YScGa (#129), (100) facet, slab thickness = 8.5 Å by HSE06 -> WF 2.80 eV
TiSTe (#10), nanosheet, 2-layer by r²SCAN+D3(BJ) -> WF 5.19 eV
ScZn$_{2}$ (#194), (10$\bar{1}$0) facet, slab thickness = 4.5 Å by PBEsol -> WF 3.62 eV
Hf$_{6}$C$_{3}$N$_{2}$O (#12), (100) facet, slab thickness = 20.5 Å by r²SCAN+rVV10 -> WF 2.44 eV
MoVSeTe3 (C2/m), sheet, 2 layers by LDA -> WF 5.08 eV
AgGa$_{3}$Al (#186), (10$\bar{1}$0) facet, slab thickness = 7.7 Å by WC -> WF 3.98 eV
Ag$_{7}$Cu$_{2}$ (#2), (100) facet, slab thickness = 9.3 Å by LDA -> WF 4.36 eV
Ti$_{4}$MnIr (#123), (101) facet, slab thickness = 11.5 Å by PBEsol -> WF 3.44 eV
MoRu$_{2}$Co (#187), (11$\bar{2}$0) facet, slab thickness = 5.4 Å by HSE06 -> WF 4.18 eV
Pd2Au3CuSn6 (P-3m1), (10-10) surface, 7.2 Å film by r2SCAN -> WF 4.28 eV
MnAu$_{2}$Ga (#225), (110) facet, slab thickness = 8.9 Å by HSE06 -> WF 4.62 eV
HfZr$_{2}$Ru$_{3}$ (#164), (10$\bar{1}$0) facet, slab thickness = 11.8 Å by HISS -> WF 3.28 eV
Ti$_{3}$SiC (#62), (001) facet, slab thickness = 17.6 Å by N12 -> WF 3.66 eV
YFe4Si2 (P42/mnm), (100) surface, 3.5 Å film by PBEsol -> WF 4.53 eV
ZrTi$_{2}$SnSe$_{8}$ (#12), nanosheet, number of layers: 1 by rVV10 -> WF 5.73 eV
Sc$_{5}$Se$_{4}$S (#71), (010) facet, slab thickness = 8.0 Å by HSE12s -> WF 2.74 eV
Ni3In4 (C2/m), (110) surface, 3.9 Å film by PBEsol -> WF 4.07 eV
Y$_{2}$Zn$_{2}$Al, (100) slab, film thickness ~10 Å, plane indexed on the ordered lattice, La replacing the outermost Y atoms by PBEsol -> WF 2.71 eV
VMo$_{2}$B$_{2}$ (#127), (101) facet, slab thickness = 6.9 Å by r2SCAN -> WF 3.91 eV
IrNiCuAl (F-43m), (110) surface, 6.2 Å film by HSE06 (remark: doubtful: the cell's symmetry or starting geometry may have kept it from a lower structure) -> WF 4.95 eV
Y$_{2}$BiTe (#166), (11$\bar{2}$0) facet, slab thickness = 8.7 Å by AM05 -> WF 3.13 eV
CaZr$_{4}$Zn$_{5}$ (#123), (101) facet, slab thickness = 13.2 Å by GAM -> WF 3.52 eV
Zr$_{2}$Co$_{2}$Cu (#127), (101) facet, slab thickness = 12.2 Å by optB88-vdW -> WF 3.30 eV
Sr$_{2}$Cu$_{3}$Al$_{6}$ (#189), (10$\bar{1}$0) facet, slab thickness = 6.7 Å by PBEsol -> WF 3.33 eV